{"formula": "Rh(111)/Pca2_1-Hf₀.₅Zr₀.₅O₂(111)/Rh(111) junction in short circuit", "case": "6 cation planes thick, ordered alloy, fcc Rh strained to fit the film, abrupt single-domain model, polarization counted from cubic fluorite, with 1/2 H added for each outermost cation at its top interface, polarized toward the top interface", "xc": "RPBE on r2SCAN+rVV10 geometries", "remark": "not checked against measurements; includes any change in the interface's reconstruction", "uncorrected E_add(H) relative to the stoichiometric interface and H₂ at 0 K [eV per H added]": -0.20}
{"formula": "(001)-oriented polar orthorhombic HfO₂ (space group Pca2_1) between short-circuited (110)-oriented tungsten electrodes", "case": "8 cation planes thick, bcc W strained to fit the film, abrupt single-domain model, polarization counted from cubic fluorite, with 1/2 H added for each outermost cation at its top interface, polarized away from the top interface", "xc": "RPBE on r2SCAN+rVV10 geometries", "remark": "not checked against measurements; includes any change in the interface's reconstruction", "uncorrected E_add(H) relative to the stoichiometric interface and H₂ at 0 K [eV per H added]": -0.27}